DFT results

* rhombohedral LaAlO3 in R-3c, Bi on Al's site, in its lowest form at each charge: r2SCAN (remark: rough, as the host's stress is far from linear; not checked against measurements) relaxation volume ΔV_rel of the 0 charge state 31.5 Å³, strain derivative of the formation energy in charge state 0 under tensile biaxial strain in the (001) plane -771 meV/%, strain derivative of the defect formation energy under uniaxial tension along [100], charge state 0 -173 meV/%
* diamond cubic elemental silicon in Fd-3m, pair made of substitutional tellurium and substitutional zinc (Te_Si–Zn_Si), energetically preferred configuration in each charge state: HSE06 relaxation volume ΔV_rel of the +1 charge state, Fermi energy at the valence band edge 15.3 Å³, relaxation volume of the defect with charge +1, electron chemical potential at the CBM 12.4 Å³, lower bound over defect orientations of the formation energy change per unit tensile biaxial strain in the (001) plane, charge +1, Fermi level at VBM -144 meV/%, (dE_f/dε_∥)_max over orientations, (001) biaxial strain, tension positive, q = +1, E_F = E_VBM -104 meV/%, rate of change of the formation energy with uniaxial-stress tensile strain along [110], q = +1, Fermi energy at the valence band edge, lowest value over orientations -90 meV/%, max ∂E_form/∂ε for [110] uniaxial stress, tension positive, maximum taken over orientations, charge state q = +1, ε_F = VBM -28 meV/%
* ferroelectric orthorhombic hafnium(IV) oxide, pair made of a lanthanum substitutional on hafnium and a tantalum substitutional on hafnium (La_Hf–Ta_Hf), energetically preferred configuration in each charge state: HSE06 (remark: not checked against measurements) relaxation volume ΔV_rel of the 0 charge state 10.9 Å³, strain derivative of the formation energy in charge state 0 under tensile biaxial strain in the (001) plane -209 meV/%, strain derivative of the defect formation energy under uniaxial tension along [100], charge state 0 -68 meV/%
* α-quartz silicon(IV) oxide in P3_221, pair made of an aluminum substitutional on silicon and a carbon substitutional on silicon (Al_Si–C_Si), energetically preferred configuration in each charge state: HSE06 (remark: not checked against measurements) relaxation volume ΔV_rel of the -1 charge state, Fermi energy at the valence band edge -19.7 Å³, relaxation volume of the defect with charge -1, electron chemical potential at the CBM -36.5 Å³, gradient of formation energy against tensile biaxial strain, (001) plane, charge -1, p-type limit (E_F at VBM) 62 meV/%, rate of change of the formation energy with uniaxial-stress tensile strain along [100], q = -1, Fermi energy at the valence band edge, lowest value over orientations -7 meV/%, max ∂E_form/∂ε for [100] uniaxial stress, tension positive, maximum taken over orientations, charge state q = -1, ε_F = VBM 60 meV/%
* 4H-carborundum, pair made of carbon on the silicon site and the silicon vacancy (C_Si–V_Si), energetically preferred configuration in each charge state: HSE06 (remark: the spin is unsure; not checked against measurements) relaxation volume ΔV_rel of the -1 charge state, Fermi energy at the valence band edge -7.0 Å³, relaxation volume of the defect with charge -1, electron chemical potential at the CBM -7.4 Å³, gradient of formation energy against tensile biaxial strain, (001) plane, charge -1, p-type limit (E_F at VBM) 224 meV/%, rate of change of the formation energy with uniaxial-stress tensile strain along [100], q = -1, Fermi energy at the valence band edge, lowest value over orientations 85 meV/%, max ∂E_form/∂ε for [100] uniaxial stress, tension positive, maximum taken over orientations, charge state q = -1, ε_F = VBM 95 meV/%
* ordered Hf0.5Zr0.5O2 in Pc, pair made of a nitrogen substitutional on oxygen and a tungsten substitutional on hafnium (N_O–W_Hf), atomically ordered alloy, global-minimum geometry for each charge state q: DD-r2SCAN (remark: not checked against measurements) relaxation volume ΔV_rel of the -1 charge state, Fermi energy at the valence band edge 0.5 Å³, relaxation volume of the defect with charge -1, electron chemical potential at the CBM -1.7 Å³
* hexagonal close-packed titanium, niobium-vacancy complex (Nb_Ti–V_Ti), ground-state configuration along the migration path: PBEsol (remark: a rival form or path lies close; this method missed its lab check) relaxation volume -5.7 Å³
* rhombohedral calcium disilicide in R-3m, pair made of interstitial chlorine and the calcium vacancy (Cl_i–V_Ca): r2SCAN point-defect relaxation volume from a 192-site supercell calculation 8.8 Å³, nearest defect atom–Si distance 2.18 Å, d(Cl–vac) 1.60 Å, QTAIM charge of the Cl defect atom -0.87 e
* CuAu-I ordered InGaAs2 in P-4m2, Sn on In's site next to a vacancy of In, an ordered alloy, in its lowest form at each charge: HSE06 (remark: not checked against measurements) relaxation volume ΔV_rel of the -1 charge state, Fermi energy at the valence band edge -26.9 Å³, relaxation volume of the defect with charge -1, electron chemical potential at the CBM -43.6 Å³, gradient of formation energy against tensile biaxial strain, (001) plane, charge -1, p-type limit (E_F at VBM) 204 meV/%, strain coefficient of the formation energy (tension positive) for uniaxial loading along [100] of the tetragonal cell with free lateral relaxation, most negative or least positive over orientations, charge -1, Fermi level at E_V 58 meV/%, max ∂E_form/∂ε for uniaxial stress along tetragonal [100], tension positive, maximum taken over orientations, charge state q = -1, ε_F = VBM 142 meV/%
* zinc-blende AlAs in F-43m, La on Al's site next to a vacancy of Al, in the lowest form on its migration path: HSE06 (remark: not checked against measurements) relaxation volume ΔV_rel of the -3 charge state, Fermi energy at the valence band edge 9.9 Å³, relaxation volume of the defect with charge -3, electron chemical potential at the CBM 20.2 Å³
* B1 magnesium monoxide, pair made of a fluorine substitutional on oxygen and a titanium substitutional on magnesium (F_O–Ti_Mg), energetically preferred configuration in each charge state: DD-r2SCAN (remark: the pair may not be bound; not checked against measurements) relaxation volume ΔV_rel of the +2 charge state, Fermi energy at the valence band edge 5.9 Å³, relaxation volume of the defect with charge +2, electron chemical potential at the CBM 26.7 Å³
* wurtzite beryllium monoxide in P6_3mc, pair made of a zinc substitutional on beryllium and the beryllium vacancy (Zn_Be–V_Be), ground-state configuration along the migration path: r2SCAN (remark: a rival form or path lies close; not checked against measurements) relaxation volume ΔV_rel of the -2 charge state, Fermi energy at the valence band edge 13.6 Å³, relaxation volume of the defect with charge -2, electron chemical potential at the CBM -2.2 Å³
* hexagonal vanadium disilicide in P6_222, interstitial fluorine (F_i), most stable position, F coordination: 1 Si + 2 V: r2SCAN (remark: rough, from a coarse k-mesh) relaxation volume 14.3 Å³
* zinc-blende GaP in F-43m, Te on P's site next to Zn on Ga's site, in its lowest form at each charge: HSE06 (remark: not checked against measurements) relaxation volume ΔV_rel of the 0 charge state 14.4 Å³, strain derivative of the formation energy in charge state 0 under tensile biaxial strain in the (001) plane -90 meV/%, rate of change of the formation energy with uniaxial-stress tensile strain along [110], q = 0, lowest value over orientations -47 meV/%, maximum ∂E_form/∂ε over orientations, uniaxial tension along [110] with lateral relaxation, charge state 0 -41 meV/%
* theta-aluminum(III) oxide, pair made of a hafnium substitutional on aluminum and a silicon substitutional on aluminum (Hf_Al–Si_Al), energetically preferred configuration in each charge state: r2SCAN (remark: not checked against measurements) relaxation volume ΔV_rel of the -1 charge state, Fermi energy at the valence band edge 13.8 Å³, relaxation volume of the defect with charge -1, electron chemical potential at the CBM 6.6 Å³
* zinc-blende gallium monoarsenide, pair made of arsenic on the gallium site and a selenium substitutional on arsenic (As_Ga–Se_As), energetically preferred configuration in each charge state: HSE06 relaxation volume ΔV_rel of the +1 charge state, Fermi energy at the valence band edge 11.5 Å³, relaxation volume of the defect with charge +1, electron chemical potential at the CBM 30.2 Å³, gradient of formation energy against tensile biaxial strain, (001) plane, charge +1, p-type limit (E_F at VBM) -59 meV/%, rate of change of the formation energy with uniaxial-stress tensile strain along [110], q = +1, Fermi energy at the valence band edge, lowest value over orientations -76 meV/%, max ∂E_form/∂ε for [110] uniaxial stress, tension positive, maximum taken over orientations, charge state q = +1, ε_F = VBM 18 meV/%
* tetragonal hafnium(IV) silicate in I4_1/amd, cobalt substitutional on hafnium (Co_Hf), energetically preferred configuration in each charge state: r2SCAN (remark: a doubtful electronic state; not checked against measurements) relaxation volume ΔV_rel of the 0 charge state -5.3 Å³
* cubic calcium difluoride in Fm-3m, pair made of an yttrium substitutional on calcium and the calcium vacancy (Y_Ca–V_Ca), energetically preferred configuration in each charge state: DD-r2SCAN (remark: not checked against measurements) relaxation volume ΔV_rel of the -1 charge state, Fermi energy at the valence band edge 10.7 Å³, relaxation volume of the defect with charge -1, electron chemical potential at the CBM -0.6 Å³, lower bound over defect orientations of the formation energy change per unit tensile biaxial strain in the (001) plane, charge -1, Fermi level at VBM -95 meV/%, (dE_f/dε_∥)_max over orientations, (001) biaxial strain, tension positive, q = -1, E_F = E_VBM -89 meV/%, rate of change of the formation energy with uniaxial-stress tensile strain along [110], q = -1, Fermi energy at the valence band edge, lowest value over orientations -30 meV/%, max ∂E_form/∂ε for [110] uniaxial stress, tension positive, maximum taken over orientations, charge state q = -1, ε_F = VBM -23 meV/%
* Si2N2O in Cmc21, B on Si's site next to P on Si's site, in its lowest form at each charge: HSE06 (remark: not checked against measurements) relaxation volume ΔV_rel of the +1 charge state, Fermi energy at the valence band edge -17.0 Å³, relaxation volume of the defect with charge +1, electron chemical potential at the CBM -7.8 Å³
* rutile tin(IV) oxide, cadmium substitutional on tin (Cd_Sn), energetically preferred configuration in each charge state: DD-r2SCAN (remark: not checked against measurements) relaxation volume ΔV_rel of the -1 charge state, Fermi energy at the valence band edge 6.2 Å³, relaxation volume of the defect with charge -1, electron chemical potential at the CBM -2.4 Å³
* cubic Sc2O3 in Ia-3, interstitial Sn, in the lowest form on its migration path: PBEsol (remark: a rival form or path lies close; not checked against measurements) relaxation volume ΔV_rel of the +4 charge state, Fermi energy at the valence band edge 16.6 Å³, relaxation volume of the defect with charge +4, electron chemical potential at the CBM 20.5 Å³
* w-aluminium nitride, pair made of a calcium substitutional on aluminum and a hafnium substitutional on aluminum (Ca_Al–Hf_Al), energetically preferred configuration in each charge state: DD-r2SCAN (remark: not checked against measurements) relaxation volume ΔV_rel of the 0 charge state 19.9 Å³, strain derivative of the formation energy in charge state 0 under tensile biaxial strain in the (001) plane -525 meV/%, strain derivative of the defect formation energy under uniaxial tension along [100], charge state 0 -187 meV/%
* monoclinic ZrO2 in P21/c, Ge on Zr's site next to Ta on Zr's site, in its lowest form at each charge: r2SCAN (remark: not checked against measurements) relaxation volume ΔV_rel of the +1 charge state, Fermi energy at the valence band edge -8.1 Å³, relaxation volume of the defect with charge +1, electron chemical potential at the CBM -7.9 Å³, gradient of formation energy against tensile biaxial strain, (001) plane, charge +1, p-type limit (E_F at VBM) 301 meV/%, strain derivative of the defect formation energy under uniaxial tension along [100], charge state +1, Fermi level at the VBM 88 meV/%
* tetragonal C1 N1 Ti2 in I4_1/amd, B bound to the N vacancy, B coordinated to 6 Ti, one C atom shifted from its own site onto the N sublattice: r2SCAN (remark: rough, from a coarse k-mesh) relaxation volume 3.1 Å³
* cubic Ru1 Ti1 in Pm-3m, F bound to the Ru vacancy, F coordinated by 1 Ru and 4 Ti: r2SCAN (remark: rough, from a coarse k-mesh) relaxation volume 0.6 Å³
* zinc-blende gallium(III) antimonide in F-43m, oxygen substitutional on antimony (O_Sb), energetically preferred configuration in each charge state: HSE06 (remark: not checked against measurements) relaxation volume ΔV_rel of the +1 charge state, Fermi energy at the valence band edge -22.1 Å³, relaxation volume of the defect with charge +1, electron chemical potential at the CBM 2.3 Å³, gradient of formation energy against tensile biaxial strain, (001) plane, charge +1, p-type limit (E_F at VBM) 86 meV/%, rate of change of the formation energy with uniaxial-stress tensile strain along [110], q = +1, Fermi energy at the valence band edge, lowest value over orientations -3 meV/%, max ∂E_form/∂ε for [110] uniaxial stress, tension positive, maximum taken over orientations, charge state q = +1, ε_F = VBM 86 meV/%
* germanium-I, substitutional technetium (Tc_Ge), energetically preferred configuration in each charge state: HSE06 relaxation volume ΔV_rel of the -1 charge state, Fermi energy at the valence band edge -1.3 Å³, relaxation volume of the defect with charge -1, electron chemical potential at the CBM -9.4 Å³, gradient of formation energy against tensile biaxial strain, (001) plane, charge -1, p-type limit (E_F at VBM) 8 meV/%, strain derivative of the defect formation energy under uniaxial tension along [110], charge state -1, Fermi level at the VBM 4 meV/%
* beta-Si3N4 in P63/m, Mg on Si's site next to interstitial H, in its lowest form at each charge: HSE06 (remark: the pair may not be bound; not checked against measurements) relaxation volume ΔV_rel of the -3 charge state, Fermi energy at the valence band edge 14.4 Å³, relaxation volume of the defect with charge -3, electron chemical potential at the CBM 7.8 Å³, gradient of formation energy against tensile biaxial strain, (001) plane, charge -3, p-type limit (E_F at VBM) -368 meV/%, rate of change of the formation energy with uniaxial-stress tensile strain along [100], q = -3, Fermi energy at the valence band edge, lowest value over orientations -155 meV/%, max ∂E_form/∂ε for [100] uniaxial stress, tension positive, maximum taken over orientations, charge state q = -3, ε_F = VBM -41 meV/%
* cubic yttrium sesquioxide, pair made of a silicon substitutional on yttrium and the oxygen self-interstitial (Si_Y–O_i), energetically preferred configuration in each charge state: r2SCAN (remark: not checked against measurements) relaxation volume ΔV_rel of the +1 charge state, Fermi energy at the valence band edge -3.6 Å³, relaxation volume of the defect with charge +1, electron chemical potential at the CBM 0.8 Å³, lower bound over defect orientations of the formation energy change per unit tensile biaxial strain in the (001) plane, charge +1, Fermi level at VBM 20 meV/%, (dE_f/dε_∥)_max over orientations, (001) biaxial strain, tension positive, q = +1, E_F = E_VBM 48 meV/%, rate of change of the formation energy with uniaxial-stress tensile strain along [110], q = +1, Fermi energy at the valence band edge, lowest value over orientations -32 meV/%, max ∂E_form/∂ε for [110] uniaxial stress, tension positive, maximum taken over orientations, charge state q = +1, ε_F = VBM 57 meV/%
* zinc-blende ZnS, nickel substitutional on zinc (Ni_Zn), energetically preferred configuration in each charge state: r2SCAN (remark: not checked against measurements) relaxation volume ΔV_rel of the -1 charge state, Fermi energy at the valence band edge -5.9 Å³, relaxation volume of the defect with charge -1, electron chemical potential at the CBM -15.3 Å³, gradient of formation energy against tensile biaxial strain, (001) plane, charge -1, p-type limit (E_F at VBM) 23 meV/%, rate of change of the formation energy with uniaxial-stress tensile strain along [110], q = -1, Fermi energy at the valence band edge, lowest value over orientations 5 meV/%, max ∂E_form/∂ε for [110] uniaxial stress, tension positive, maximum taken over orientations, charge state q = -1, ε_F = VBM 19 meV/%
* hexagonal lanthanum sesquioxide, pair made of a fluorine substitutional on oxygen and an yttrium substitutional on lanthanum (F_O–Y_La), energetically preferred configuration in each charge state: r2SCAN (remark: not checked against measurements) relaxation volume ΔV_rel of the -1 charge state, Fermi energy at the valence band edge 5.0 Å³, relaxation volume of the defect with charge -1, electron chemical potential at the CBM 4.7 Å³, gradient of formation energy against tensile biaxial strain, (001) plane, charge -1, p-type limit (E_F at VBM) -115 meV/%, rate of change of the formation energy with uniaxial-stress tensile strain along [100], q = -1, Fermi energy at the valence band edge, lowest value over orientations -38 meV/%, max ∂E_form/∂ε for [100] uniaxial stress, tension positive, maximum taken over orientations, charge state q = -1, ε_F = VBM -6 meV/%
* wurtzite GaN in P63mc, Li on Ga's site next to interstitial H, in its lowest form at each charge: HSEsol (remark: not checked against measurements) relaxation volume ΔV_rel of the +1 charge state, Fermi energy at the valence band edge 5.6 Å³, relaxation volume of the defect with charge +1, electron chemical potential at the CBM 11.5 Å³, gradient of formation energy against tensile biaxial strain, (001) plane, charge +1, p-type limit (E_F at VBM) -124 meV/%, rate of change of the formation energy with uniaxial-stress tensile strain along [100], q = +1, Fermi energy at the valence band edge, lowest value over orientations -49 meV/%, max ∂E_form/∂ε for [100] uniaxial stress, tension positive, maximum taken over orientations, charge state q = +1, ε_F = VBM -38 meV/%